Calculated properties

With transition-state theory on rev-vdW-DF2//r2SCAN+rVV10, we obtain for (1,3-cyclohexadiene)(p-cymene)ruthenium adsorbed on a full inhibitor layer of bis(dimethylamino)dimethylsilane (bound by SiMe2(NMe2)2 + H* → SiC4H12N* + C2H7N; 2.1 per nm²), less one molecule per cell, on amorphous SiO2 with 4.1 OH per nm² (1.45 nm² cell) (remark: not checked against measurements; one patch of a glass that a learned potential made; the reference layer relaxed to a lower form; the slab has a lower form; with estimated vibrations) an Arrhenius activation energy for molecular desorption (250 °C) of 0.74 eV, a lg(k_des/s⁻¹), molecular desorption, T = 150 °C of 10.1, a lg(k_des/s⁻¹), molecular desorption, T = 250 °C of 11.8 and a lg(k_des/s⁻¹), molecular desorption, T = 350 °C of 12.9.
With transition-state theory on rev-vdW-DF2//r2SCAN+rVV10, we obtain for bis(ethylcyclopentadienyl)ruthenium adsorbed on a full inhibitor layer of 3-hexyne (bound by hexyne → C6H9* + ½ H2; 3.4 per nm²), less one molecule per cell, on bare W(110) (1.48 nm² cell) (remark: not checked against measurements; with estimated vibrations) an Arrhenius activation energy for molecular desorption (250 °C) of 0.66 eV, a lg(k_des/s⁻¹), molecular desorption, T = 150 °C of 10.4, a lg(k_des/s⁻¹), molecular desorption, T = 250 °C of 11.9 and a lg(k_des/s⁻¹), molecular desorption, T = 350 °C of 12.9.
Calculations on (1-ethyl-1,4-cyclohexadiene)(ethylbenzene)ruthenium adsorbed on a full inhibitor layer of butylphosphonic acid (bound by BuPO3H2 → PC4H10O3* + ½ H2; 5.7 per nm²) on clean (0001) facet of Ru (1.57 nm² supercell) with transition-state theory on optB88-vdW//r2SCAN+rVV10 (remark: not checked against measurements; crowded by its periodic images; the reference layer relaxed to a lower form; with estimated vibrations) yield an Arrhenius activation energy for molecular desorption (250 °C) of 0.92 eV, a lg(k_des/s⁻¹), molecular desorption, T = 150 °C of 8.1, a lg(k_des/s⁻¹), molecular desorption, T = 250 °C of 10.2 and a lg(k_des/s⁻¹), molecular desorption, T = 350 °C of 11.6.
With transition-state theory on optB88-vdW//r2SCAN+rVV10, we obtain for trichloro(cyclopentadienyl)hafnium adsorbed on a full inhibitor layer of bis(dimethylamino)dimethylsilane (bound by SiMe2(NMe2)2 + H* → SiC4H12N* + C2H7N; 1.7 per nm²), less one molecule per cell, on amorphous HfO2 with 6.7 OH per nm² (1.19 nm² cell) (remark: not checked against measurements; one patch of a glass that a learned potential made; with estimated vibrations) an Arrhenius activation energy for molecular desorption (250 °C) of 1.23 eV, a lg(k_des/s⁻¹), molecular desorption, T = 150 °C of 5.1, a lg(k_des/s⁻¹), molecular desorption, T = 250 °C of 7.9 and a lg(k_des/s⁻¹), molecular desorption, T = 350 °C of 9.8.
Calculations on dicarbonyl(methylcyclopentadienyl)(nitrosyl)molybdenum adsorbed on a full inhibitor layer of acetic acid (bound by AcOH + NH2* → C2H3O2* + NH3; 4.3 per nm²), less one molecule per cell, on amorphous Si3N4 with 4.3 NH2 and 4.3 NH per nm² (1.16 nm² cell) with transition-state theory on r2SCAN+rVV10 (remark: not checked against measurements; one patch of a glass that a learned potential made; the slab has a lower form; with estimated vibrations) yield an Arrhenius activation energy for molecular desorption (250 °C) of 0.75 eV, a log10 A (s⁻¹), molecular desorption, 250 °C of 17.9, a lg(k_des/s⁻¹), molecular desorption, T = 150 °C of 8.9, a lg(k_des/s⁻¹), molecular desorption, T = 250 °C of 10.7 and a lg(k_des/s⁻¹), molecular desorption, T = 350 °C of 11.8.
Calculations on (cyclopentadienyl)tris(dimethylamido)hafnium adsorbed on a full inhibitor layer of HCOOH (bound by HCOOH → CHO2* + ½ H2; 6.7 per nm²) on clean (111) facet of Cu (1.48 nm² supercell) with transition-state theory on optB88-vdW//r2SCAN+rVV10 (remark: not checked against measurements; with estimated vibrations) yield an Arrhenius activation energy for molecular desorption (250 °C) of 1.04 eV, a lg(k_des/s⁻¹), molecular desorption, T = 150 °C of 6.7, a lg(k_des/s⁻¹), molecular desorption, T = 250 °C of 9.1 and a lg(k_des/s⁻¹), molecular desorption, T = 350 °C of 10.7.
Calculations on HfCl4 adsorbed on a full inhibitor layer of ethanol (bound by EtOH + OH* → C2H5O* + H2O; 5.4 per nm²) on amorphous Al2O3 with 7.2 OH per nm² (1.11 nm² cell) with transition-state theory on HSE06-D3(BJ)//r2SCAN+rVV10 (remark: not checked against measurements; one patch of a glass that a learned potential made; the slab has a lower form; with estimated vibrations) yield an Arrhenius activation energy for molecular desorption (250 °C) of 0.94 eV, a lg(k_des/s⁻¹), molecular desorption, T = 150 °C of 5.8, a lg(k_des/s⁻¹), molecular desorption, T = 250 °C of 8.0 and a lg(k_des/s⁻¹), molecular desorption, T = 350 °C of 9.4.
Calculations on MoCl5 adsorbed on a full inhibitor layer of N,N-dimethylaniline (bound by PhNMe2 → C8H10N* + ½ H2; 2.0 per nm²), less one molecule per cell, on clean (110) facet of Mo (1.54 nm² supercell) with transition-state theory on r2SCAN+rVV10 (remark: not checked against measurements; with estimated vibrations) yield an Arrhenius activation energy for molecular desorption (400 °C) of 6.63 eV, a log10 A (s⁻¹), molecular desorption, 400 °C of 18.1, a lg(k_des/s⁻¹), molecular desorption, T = 250 °C of -45.9, a lg(k_des/s⁻¹), molecular desorption, T = 400 °C of -31.6 and a lg(k_des/s⁻¹), molecular desorption, T = 550 °C of -22.6.